Calculated properties

amorphous InGaZnO4 with 6.9 OH per nm², reaction O-H* + O-Zr(C5H5)(NMe2)2* → (O)2Zr(C5H5)(NMe2)* + HNMe2 (later ligand exchange; following O-H* + ZrCp(NMe2)3 → O-Zr(C5H5)(NMe2)2* + HNMe2; the grafted Zr is bonded to two O of the surface), 1.16 nm² cell / RPBE//r2SCAN+rVV10 (remark: not checked against measurements; one patch of a glass that a learned potential made) / reaction energy (to the separated products, at the best site found): 0.16 eV
reaction IrCp(CO)2* → IrCp(CO)* + CO* on Ir(111) / RPBE//rev-vdW-DF2 (remark: the top lies below the separated reactants or products) / activation barrier from the adsorbed reactant: -0.06 eV / energy of the transition state relative to the gas-phase reactant: -1.43 eV
rutile cell of 8 TiO2 formula units with substitution of 1 Y for Ti and 1 F for O, lowest-energy arrangement identified, zero stress, space group Cm (No. 8), axes of the ideal rutile cell with a ≤ b / r2SCAN+rVV10 (remark: not checked against measurements; undoped rutile TiO2 comes out much too soft; includes local shifts around the defects) / mean polar displacement of Ti along a: 0.050 Å / mean polar displacement of Ti along b: 0.050 Å / mean polar displacement of Ti along c: 0.004 Å / ionic polarization from formal charges: 12.7 μC/cm²
3C-SiC (F-43m), interstitial B / r2SCAN with HSE06 band edges (remark: a lower state may be missing) / transition level above valence band (+2/+1): 1.69 eV / transition level below conduction band (+2/+1): 0.53 eV
Si dangling bond (backed by one Ge, one O and one Si) with P in place of the Si near the interface of HfO2/SiO2 on Si0.5Ge0.5(001) strained to Si, d = 0.6 Å into Si0.5Ge0.5, measured from interface 1 (SiO2 on the upper (001) face of Si0.5Ge0.5) / DFT-r2SCAN (remark: one site in one model; shallow levels aren't counted) / stable charge across the gap of Si0.5Ge0.5: 0.00 e
bilayer of WSSe (Se-W-S from the bottom) on MoSSe (Se-Mo-S from the bottom) in AbA CaC stacking, bottom-up stacking notation, uppercase anions, strained into a commensurate 1×1 cell / rev-vdW-DF2 (remark: not checked against measurements) / valence band maximum relative to the vacuum above: -5.930 eV / conduction band minimum relative to the vacuum above: -5.133 eV
cubic WN (Pm-3m), F interstitial, most stable configuration, F on the site of a displaced N atom, 4 W and 1 N neighboring F, host N left off lattice positions, relative to F2 gas / r2SCAN+rVV10 on rescaled r2SCAN geometries (remark: not checked against measurements; the lowest interstitial has a host atom off its site, which may take a high barrier to reach; in the undisturbed crystal it would dissolve less, bind to vacancies much more strongly and perhaps move faster) / solution energy (without zero-point energy): -1.26 eV / solution energy (with zero-point energy from r2SCAN): -1.23 eV
entrance complex for the ZnCl + SiCl4 abstraction channel of the gas-phase ZnCl2 + SiCl3 reaction, S = 1/2 / ωB97X-D3(BJ) / net spin population on the first reactant's atoms: 0.06
isolated system of one neutral helium atom and one neutral molybdenum atom, lowest electronic state found, head-on collision, vs. center-of-mass energy / scalar-relativistic LDA (remark: not checked against measurements) / distance of closest approach (at 1000 eV): 0.2623 Å / distance of closest approach (at 3000 eV): 0.1476 Å
SiOCH model surface of methylated a-SiO2 (2.8 Si-CH3/nm², 1.4 OH/nm²), reaction O-H* + TiBr4 → O-TiBr3* + HBr, surface cell area 1.45 nm² / ωB97M-V//r2SCAN+rVV10 (remark: r2SCAN+rVV10 missed its lab check on barriers; one patch of a glass that a learned potential made; the slab may have a lower form) / activation barrier (from the adsorbed state): 0.67 eV / transition-state energy (relative to the separated reactants): 0.05 eV
the aqueous equilibrium [Hf(OH)4(H2O)2] + C6H6O2 ⇌ [Hf(C6H4O2)(OH)2(H2O)2] + 2 H2O, ligand, in any protonation state: catecholate / ωB97M-V/SMD//B3LYP-D4 with 12 explicit outer waters (remark: not checked against measurements, and ωB97M-V/SMD's mean absolute error on binding constants is 1.8 log units) / log10 of the equilibrium constant at 25 °C: 6.0 / standard Gibbs energy of reaction at 25 °C: -34.0 kJ/mol
Ni on free-standing pristine 1L h-BN under +4% biaxial strain (tensile), at the saddle point for penetration through the sheet / r2SCAN+rVV10 / distance from the sheet's mid-plane: 0.36 Å / Bader charge of Ni: 0.21 e / Hirshfeld moment of Ni: 0.00 μB / net spin moment: 0 μB / shortest Ni-B distance: 1.78 Å / shortest Ni-N distance: 1.80 Å
GaN, P replacing N, spin state with total moment 1 μB for defect charge +1 and 0 μB for defect charge 0 / HISS (remark: such values missed their lab check) / vertical emission energy if radiative (electron capture at charge +1): 3.14 eV / vertical photoionization energy (hole release from charge +1): 0.92 eV
ZnO, F replacing O, +1 charge state, 1 × 10²⁰ defects per cm³, excluding phonon scattering by free carriers / HSE06 (partly with r2SCAN force constants) + T-matrix and Boltzmann transport (remark: the same calculation in r2SCAN missed its lab check on dopants that give free carriers; the longest shear waves are probably too slow) / mean phonon-defect scattering rate from the mass change alone (0.5 THz): 2.2e-05 ns⁻¹ / mean phonon-defect scattering rate from the mass change alone (1 THz): 0.00032 ns⁻¹
the gas-phase ion-pair formation e⁻ + Rh(CO)(NH3) → Rh(CO)⁻ + NH3⁺ + e⁻ / B2GP-PLYP-D3(BJ)//ωB97X-D3(BJ) (remark: not checked against measurements) / thermochemical threshold energy at 0 K: 9.90 eV
isolated system of one neutral technetium atom and one neutral bismuth atom, lowest electronic state found, head-on collision, vs. center-of-mass energy / scalar-relativistic r2SCAN (remark: not checked against measurements) / distance of closest approach (at 300 eV): 1.006 Å / distance of closest approach (at 1000 eV): 0.752 Å / distance of closest approach (at 3000 eV): 0.550 Å
decomposition of adsorbed SiH2Cl2 to adsorbed SiH2Cl and adsorbed Cl on silicon-terminated TiSi(210) (indexed with b < c < a) / r2SCAN+rVV10//rev-vdW-DF2 (remark: not checked against measurements) / reaction energy (each species adsorbed separately): -0.29 eV
C dangling bond (three Si back bonds) near the interface of SiO2 with the polar faces of 4H-SiC, 0.8 Å into the 4H-SiC from interface 2, the C face, (000-1), of 4H-SiC against SiO2, total charge 0, reaction: C• + H2 → C-H + H / RPBE (remark: one path at one site in one model; the H2 is bound to the site; the released atom ends up bonded, not free; the start is hardly a minimum; no saddle lies above both ends; the same calculation in HSE06 missed its lab check) / forward barrier: 0.00 eV
gas-phase dissociative ionization e⁻ + SnH2(vinyl) → SnH(vinyl)⁺ (rearranged) + H + 2 e⁻ / ωB97M-V//ωB97X-D3(BJ) (remark: not checked against measurements) / thermochemical threshold energy at 0 K: 8.52 eV
the reaction CH2CH* → C2H2* + H* on Al-terminated γ-TiAl(110) / rev-vdW-DF2 (remark: this method missed its lab check) / activation barrier from the adsorbed reactant: 0.37 eV
Si(111) with one H bonded to every outermost Si atom, etch step (*Si)SiF3 + HF(g) + H2O(g) → *SiH + H2O(g) + SiF4(g) (HF breaking the last Si-Si back bond, with H2O as the proton's relay; once the site has reacted with 2 HF), 1.15 nm² supercell / r2SCAN+rVV10 (remark: not checked against measurements) / co-adsorption energy of both molecules before reaction (negative if bound): -0.81 eV / reaction energy (from the separated reactants to the separated products, at the best site found): -1.73 eV / reaction energy (from the separated reactants to the adsorbed products, before desorption): -1.53 eV
hexagonal Nb3Bi2S6 (P6_3/mcm), r²SCAN geometry / r2SCAN with spin–orbit coupling + Boltzmann transport with a constant mean free path (remark: not checked against measurements) / transverse orbital magnetoresistance Δρ/ρ (averaged over three axes, with field times mean free path at 100 T nm): 4.4 % / transverse orbital magnetoresistance Δρ/ρ (averaged over three axes, with field times mean free path at 1000 T nm): 86 % / longitudinal orbital magnetoresistance Δρ/ρ (averaged over three axes, with field times mean free path at 100 T nm): 0.17 % / longitudinal orbital magnetoresistance Δρ/ρ (averaged over three axes, with field times mean free path at 1000 T nm): 1.9 %
(Mn_Ti–V_O) defect associate at the 180° domain wall lying in the (100) plane of tetragonal PbTiO3, with a and b clamped to SrTiO3, charge 0, defect at (0.5, 0.5, 0.5) and (0.5, 0.5, 0) of the non-polar parent's cell, one defect per 65 Å² of wall / r2SCAN on r2SCAN+rVV10 geometries (remark: not checked against measurements; the defect partly reverses its neighbours) / size of its energy difference between the two domains: 0.278 eV
N vacancy with added F near the Si3N4/Si(001) interface, z = 0.1 Å into Si, with z = 0 at interface 1 / DFT-r2SCAN (remark: one site in one model; one charge is only metastable; the same calculation in HSE06 missed its lab check) / transition level above valence band of Si (+2/+1): -0.24 eV / transition level above valence band of Si (+1/0): -0.13 eV